DFT results

compound  space group  system  functional  remark  net spin moment of the cell [μB]  largest spin moment on one atom [μB]
Y2Sc4In2CN7  No. 8  close dopant pair  DFT (PBE)  doubtful: the moment doesn't fit the electron count, so bands are partly filled on this k-mesh  1.113  0.339
W4Se7Te  No. 156  V_W[0] (site 3 of 4), 36-atom supercell  r²SCAN+rVV10  doubtful: the moment doesn't fit the electron count, so bands are partly filled on this k-mesh  0.716  0.062
Si  -  Cu_i[0], 32-atom supercell  HSE06 hybrid DFT  doubtful  0.494  0.005
thortveitite (Sc2Si2O7)  C2/m  Ti substituting for Sc, 1 in 10  RPBE  -  1  0.883
AlN  -  C_N, 25% C doping, -0.5% biaxial strain in the (0001) plane  DFT (PBE)  doubtful  0.211  0.122
Zn5HgSe2Te4  No. 156  Sb_Te (site 3 of 4), dopant: Sb, 25%  HSE06+D3(BJ)  doubtful  0.250  0.108
PbO  -  V_Pb[0] in a sheet, 36-atom supercell  DFT (PBE)  -  2  0.121
CdMgS2  No. 156  Cu_Cd, 1-in-9 replacement  DFT (PBE)  -  1  0.362
CuPt-ordered InGaAs2  R3m  neutral In vacancy, 28-atom cell  optB86b-vdW  doubtful  0.004  0.001
ScGa3Al2N6  No. 8  V_N[0] (next to 2 Al and 2 Ga), 36-atom supercell  r2SCAN meta-GGA  doubtful: the moment doesn't fit the electron count, so bands are partly filled on this k-mesh  0.553  0.101
YTaO4  No. 4  H_O (site 2 of 4), 1-in-16 replacement  DFT (PBEsol)  -  1  0.572
Ga3Al5N8  No. 156  Si_Ga (site 1 of 3), dopant: Si, 16.7%  HSE06 hybrid DFT  doubtful  0.200  0.058
YSc2In2N5  No. 107  Ti_Sc (site 2 of 2), dopant: Ti, 25%  vdW-DF-C09  doubtful  0.255  0.149
CsTiF3  No. 221  V_Ti[0], 40-atom supercell  DFT (PBEsol)  -  10.02  1.610
MoSSe  No. 187  Fe_Mo (next to 6 Se), 1-in-8 replacement  HSE03  -  2  3.061
Bi2Se3  -  Cl_Se (6-fold site) in a sheet, +1% in-plane biaxial strain, 8.33% Cl doping  DFT (PBEsol)  doubtful: the moment doesn't fit the electron count, so bands are partly filled on this k-mesh  0.550  0.024